DFT results

LDA predicts that hexagonal MoTaSe4 (P-6m2, hexagonal) has a DOS near EF (about ±0.2 eV) of 0.445 states/eV per atom.
GGA-PBE gives MAX-phase Cr2CGe a DOS near EF (about ±0.2 eV) of 0.970 states/eV per atom, a spin polarization near the Fermi level of 8.52 % and a maximum atom-resolved spin moment of 0.184 μB.
vdW-DF-cx predicts that orthorhombic ordered W0.5Mo0.5 (Cmme, orthorhombic) (at 6 GPa) has a DOS near EF (about ±0.2 eV) of 0.552 states/eV per atom and an average vF of 7.490 10⁵ m/s.
r²SCAN predicts that CdI2-type PtSe2 has a DOS near EF (about ±0.2 eV) of 0.190 states/eV per atom.
LDA predicts that trigonal Ni2CoSi6 (P-3m1, trigonal) (+1.5% equibiaxial strain in (0001)) has a DOS near EF (about ±0.2 eV) of 0.211 states/eV per atom.
GGA-PBEsol predicts that tetragonal AlNiRuTi (P4mm, tetragonal) has a DOS near EF (about ±0.2 eV) of 0.380 states/eV per atom.
AM05 predicts that tetragonal W4N3 (I4/mmm, tetragonal) has a DOS near EF (about ±0.2 eV) of 0.663 states/eV per atom.
r²SCAN+rVV10 predicts that trigonal MoSnSe4 (P3m1, trigonal) (same cell size and shape as SnMoS4) has a DOS near EF (about ±0.2 eV) of 0.165 states/eV per atom.